Simulation summary

With HSE, we obtain for an As substitutional on Te (next to 4 Cd) in ordered Cd0.6Hg0.4Te (#8) (substituted fraction x = 1/15) (remark: doubtful: it includes the strain energy of another functional's geometry) a substitution energy of 1.76 eV. Calculations on a Pt substitutional on Ag (14-fold site) in Sc4ZrAg3 (#123) (substituted fraction x = 1/12) with MACE-MPA-0 (machine-learned potential) yield a substitution energy of -2.10 eV. Calculations on a Cd substitutional on Al (14-fold site) in Ru2PtAl3 (#65) (substituted fraction x = 1/12) with MACE-MPA-0 (machine-learned potential) yield a substitution energy of 2.71 eV. With r2SCAN+rVV10, we obtain for a Fe substitutional on Mg in wurtzite MgTe (substituted fraction x = 1/24) (remark: doubtful: the run may have ended in a false, metastable or unconverged electronic or spin state) a substitution energy of 2.69 eV.